Cu9ZnAl2 (P4/mmm, No. 123) was studied in r2SCAN meta-GGA, where its width of hyperbolic range equals 0.00 eV and its mean interband ε2 from 800 to 2500 nm equals 13.
Within r²SCAN+rVV10 shifted to the HSE06 gap, KErS2 (R-3m, No. 166) is found to have a refractive index at 589 nm (across c) of 2.28 and a refractive index at 589 nm (along c) of 2.16.